Computed values

When LaCuOSe (P4/nmm) is measured, the band gap is 2.8 eV (direct). According to HSE06, lanthanum copper oxyselenide [P4/nmm, #129] has a calculated band gap of 2.71 eV.

According to HSE06, NaCs2SbCl6 double perovskite has a calculated band gap of 3.88 eV.

According to HSE06, Zn2SeO3Cl2 [Pccn, #56] has a calculated band gap of 5.67 eV.

According to HSE06, LiInTe2O6 [P3, #143] has a calculated band gap of 5.00 eV.

At the r²SCAN level, Zr5Pb3P (zirconium lead phosphide) [P6_3/mcm, #193] shows a calculated band gap of 0.00 eV.

According to DD-r²SCANH with spin-orbit coupling, KNaI2O6 [P2_1/c, #14] has a calculated band gap of 6.93 eV.

At the HSE06 level, RbAuCl3 [C2/m] shows a calculated band gap of 0.87 eV.

According to HSE06, HgIn2O4 (mercury indium oxide) [Fd-3m, #227] has a calculated band gap of 1.62 eV.

According to HSE06, Sr3Rh(CN)3 [P63/m] has a calculated band gap of 1.44 eV.

According to HSE06, RbNaCd2Sb2 [P-3m1] has a calculated band gap of 0.38 eV.

At the HSE06 level, CsCu2I3 (cesium copper iodide) [Cmcm, #63] shows a calculated band gap of 3.47 eV.

At the DD-r²SCANH with spin-orbit coupling level, SrGeF4 [P4/nmm, #129] shows a calculated band gap of 7.19 eV.